First-principles data

| compound | symmetry | functional | formation energy per atom [eV atom⁻¹] | measured |
|---|---|---|---|---|
| Fe9Hf2Th | R-3m | DFT (r2SCAN) | -0.13 | - |
| AlCu2La2 | Immm | DFT (r2SCAN) | -0.29 | - |
| Pd2SrZn3 | P6/mmm | r2SCAN+rVV10 | -0.55 | - |
| α-germanium(II) sulfide | - | HSE06+D3 | -0.32 | formation enthalpy -69 kJ/mol (298 K) |
| CoNi2Ta | Pmmn | DFT (r2SCAN) | -0.27 | - |
| SnTe3Tl2 | Pnma | DFT (r2SCAN) | -0.33 | - |
| GaS | R-3m | r2SCAN+rVV10 | -0.77 | GaS (P63/mmc): formation enthalpy -46.4 kcal/mol (298 K, combustion calorimetry) |
| ordered Cd0.2Zn0.8S | P3m1 | DFT (r2SCAN) | -0.92 | - |
| Ag2MnS4Si | I-4 | DFT (r2SCAN) | -0.65 | - |
| Ba2La2MgO12Zr3 | P1 | DFT (r2SCAN) | -3.57 | - |
| As8Ba | P-1 | DFT (r2SCAN) | -0.36 | - |
| AlIO6Pb | P312 | r2SCAN+rVV10 | -1.48 | - |
| AgAlGeSe4 | I-4 | r2SCANh | -0.59 | - |
| defect chalcopyrite cadmium selenogallate | - | r2SCAN+rVV10 | -0.73 | - |
| CuHfRbTe3 | P2_1/m | DFT (r2SCAN) | -0.92 | - |
| Ti2ZnN | Cmcm | DFT (r2SCAN) | -1.18 | - |